First-principles data

We ran r2SCAN on sodium metaborate (P2₁/c) and found that its formation energy is -2.40 eV atom⁻¹. Experimentally, NaBO2 (R-3c) has a formation enthalpy of -977 kJ/mol (298 K).

When NiPdHg4 (P4/mmm) is calculated with r2SCAN, the formation energy is -0.04 eV atom⁻¹.

When Cs₃Mo₅S₁₀F₃ (C2) is calculated with r2SCAN+rVV10, the formation energy is -1.48 eV atom⁻¹.

We ran r2SCAN on GdPt3 (Pm-3m) and found that its formation energy is -1.00 eV atom⁻¹.

We ran r2SCAN+U on CaLaVTcO₆ (Pc) and found that its formation energy is -2.89 eV atom⁻¹.

We ran r2SCAN on Ba2BiF (I-42d) and found that its formation energy is -2.12 eV atom⁻¹.

We ran r2SCAN on AcNi₂Sn₂ (P2₁/m) and found that its formation energy is -0.54 eV atom⁻¹.

We ran r2SCAN on Sc3Ni3BeSi2 (P-62m) and found that its formation energy is -0.67 eV atom⁻¹.

When Mn₂TlAsTe (Cmcm) is calculated with r2SCAN+rVV10, the formation energy is -0.40 eV atom⁻¹.

When ordered Ba₁.₅Sr₀.₅LuBiO₆ (P4̄m2) is calculated with r2SCAN, the formation energy is -2.65 eV atom⁻¹.

We ran r2SCAN on Rb₂Sr(O₂)₂ (Ibam) and found that its formation energy is -1.56 eV atom⁻¹.

We ran r2SCAN+rVV10 on RbTlS (P6₃/mmc) and found that its formation energy is -0.76 eV atom⁻¹.

When V₄C₂N (P4₁22) (no spin) is calculated with r2SCAN, the formation energy is -0.81 eV atom⁻¹.

When Ni₂Be₁₂C₃ (I4/mmm) is calculated with r2SCAN, the formation energy is -0.26 eV atom⁻¹.

When TlInP₂S₆ (P3̄1c) is calculated with r2SCAN+rVV10, the formation energy is -0.45 eV atom⁻¹.

We ran r2SCAN on ZnCr₂F₆ (P2₁/c) and found that its formation energy is -2.64 eV atom⁻¹.